tetragonal V$_2$K$_3$O$_6$ in I4/mmm by r²SCAN+U -> density 3.37 g/cm³
InAl3N4 in Cm, (31-3) surface by r2SCAN meta-GGA -> surface energy 1.98 J/m2
Th2N2Te in I4/mmm by r²SCAN+rVV10 -> formation energy -2.12 eV/atom
trigonal AmPuTh$_8$La$_5$ in P3m1 by r²SCAN+rVV10 -> shear modulus 28.7 GPa, Young's modulus 69 GPa
monoclinic MoHf$_2$O$_7$ in P2$_1$/c by r²SCAN+rVV10 -> volume 12.0 Å³/atom
hexagonal Pt$_2$Si$_3$ in P6$_3$/mmc by r2SCAN meta-GGA -> formation energy -0.54 eV/atom
monoclinic Ti$_2$AsF in Pc by r²SCAN+rVV10 (remark: the magnetic order is undecided) -> magnetic moment 0.10 μB/atom
rhombohedral Fe$_8$MoTa$_3$ in R3m by r2SCAN meta-GGA -> magnetic moment 1.52 μB/atom
monoclinic AlNiBa$_2$N$_3$ in P2$_1$/c by r2SCAN meta-GGA -> formation energy -0.88 eV/atom
monoclinic InZn$_3$Cu$_3$ in P2$_1$/m by r2SCAN meta-GGA -> formation energy -0.08 eV/atom
orthorhombic In$_3$LaO$_6$ in Pmc2$_1$ by r2SCAN meta-GGA -> formation energy -2.25 eV/atom
monoclinic TiMnTe$_2$ in P2$_1$/c by r²SCAN+rVV10 -> formation energy -0.63 eV/atom
GaHfSbO6 in Pna21, no spin by r²SCAN+rVV10 -> volume 10.7 Å³/atom
cubic nickel orthotitanate in Fd$\bar{3}$m by r²SCAN+U -> largest atomic moment 1.69 μB, magnetisation 0.64 T, lead of parallel spins over the best other order 1 meV per magnetic atom
rhombohedral Mo$_6$TiSe$_6$S$_2$ in R$\bar{3}$ by r2SCAN meta-GGA -> density 6.66 g/cm³, energy above competing phases 64 meV/atom, cohesive energy 4.68 eV/atom, states at Fermi level 0.29 per eV per atom
tetragonal CuMn$_3$Po$_4$ in I$\bar{4}$2m, (1 0 2)-oriented surface, nonmagnetic calculation by r2SCAN meta-GGA -> work function 4.94 eV
monoclinic BP$_3$O$_6$N$_2$ in C2 by diffusion Monte Carlo on cohesion (with LDA's fixed nodes, against r²SCAN+rVV10) -> correction by diffusion Monte Carlo to the cohesive energy -0.13 eV per atom
GaNb3N6 in Pnma by r2SCAN meta-GGA -> density 6.05 g/cm³, energy above competing phases 170 meV/atom, cohesive energy 5.91 eV/atom
triclinic NiCu$_3$O$_5$ in P$\bar{1}$ by r²SCAN+U -> theoretical least direct gap 0.28 eV
tetragonal Mn$_5$GeB$_2$ in I4/mcm by r2SCAN meta-GGA -> shear modulus 111 GPa, Young's modulus 257 GPa
LiCoMn2S4 in I-42m by r2SCAN meta-GGA -> theoretical band gap 0.00 eV
In2GeSe5 in R-3m by r²SCAN+rVV10 -> magnetic moment 0.00 μB/atom
tetragonal Gd$_3$O$_4$ in I4/mmm by r2SCAN meta-GGA -> largest atomic moment 6.92 μB, magnetisation 0.00 T, size of the spin polarisation at Fermi level 0.00 %, lead of parallel spins over the best other order -15 meV per magnetic atom
monoclinic Nb$_{11}$CrN$_6$ in Cm by r2SCAN meta-GGA -> density 8.06 g/cm³, energy above competing phases 53 meV/atom, cohesive energy 6.69 eV/atom, states at Fermi level 0.41 per eV per atom
tetragonal Co$_2$FeLu$_3$C$_3$ in P$\bar{4}$m2 by r2SCAN meta-GGA -> largest atomic moment 1.88 μB, magnetisation 0.00 T, size of the spin polarisation at Fermi level 0.00 %, lead of parallel spins over the best other order -83.6 meV per magnetic atom
trigonal BaNaAsO$_4$ in P3m1, (11$\bar{2}$0)-oriented surface by r2SCAN meta-GGA -> surface energy 0.57 J/m2
monoclinic Ga$_3$Cd$_2$P$_3$Se$_2$ in P2$_1$ by r²SCAN+rVV10 -> magnetic moment 0.00 μB/atom
ZrNb2Fe4Si in R3m by DFT (PBEsol) -> formation energy -0.39 eV/atom
orthorhombic MoNiO$_3$ in Pnma by r²SCAN+U -> magnetic moment 0.00 μB/atom
BaZnPtTe3 in P2/m by r2SCAN meta-GGA -> magnetic moment 0.00 μB/atom
rhombohedral InTlCaSb$_2$ in R$\bar{3}$m by r²SCAN+rVV10 -> formation energy -0.46 eV/atom
B3AsP2 in Imm2, (312) surface by r²SCAN+rVV10 -> surface energy 2.12 J/m2